At the HSE06 on r2SCAN geometries level, an O atom (bonded to 1 Ga and 3 Zn; 3.20 Å from the defect) at an O vacancy holding two H (charge +2; as one H on metal and a hydroxyl; the missing O was bonded to 2 In, 1 Ga and 1 Zn; nearest metals Ga at 1.9 Å, Zn at 2.1 Å, In at 2.3 Å, In at 2.5 Å and Zn at 3.3 Å) in amorphous InGaZnO4 (cooled at 3 K/ps) (remark: such values missed their lab check; a learned potential made the glass) shows a ¹⁷O QCC (C_Q) of 2.91 MHz.